First-principles data

N interstitial in a stack of amorphous ZrO₂ between two TiN(001) electrodes with 5.2 more O per nm², interface 1, 0.9 Å from the electrode's surface plane, 8.6×10¹³ /cm² by r²SCAN (remark: one site in one model) => electron transfer to the electrode from the defect (QTAIM/Bader), number of electrons -0.94, length of the N atom's shortest bond, to N 1.400 Å, Q_Bader(N) -1.01 e
interstitial hydrogen in a stack of amorphous Al₂O₃ sandwiched between Ru(0001) electrodes, 3.4 Å from the electrode's outer plane at interface 1, in the amorphous Al₂O₃, 10.5×10¹³ per cm² by HSE (remark: one site in one model; run without spin) => electron transfer to the electrode from the defect (QTAIM/Bader), number of electrons 0.50, shortest bond length of the H atom, to O 0.960 Å, Q_Bader(H) 0.59 e
extra H atom at an interstitial site in an m-HfO₂(010) stack between TiN(001) electrodes, O-enriched by 3.7 per nm², in monoclinic HfO₂, 5.6 Å from the outermost electrode plane at interface 1, 9.4×10¹³ cm⁻² by r²SCAN (remark: one site in one model) => electron transfer to the electrode from the defect (QTAIM/Bader), number of electrons 0.59, Q_Bader(H) 0.62 e, shortest bond length of the H atom, to O 1.040 Å